Computed values

Q: What does r2SCAN+rVV10 give for SiCl4 on the Ru(0001) surface covered by one monolayer of H occupying fcc threefold hollows (molecular adsorbate, areal density 0.99 nm⁻²)?
A: The minimum non-bonding separation of adsorbate Cl from surface Ru is 3.90 Å and the largest adsorption-induced change in Si-Cl bond length is 0.001 Å.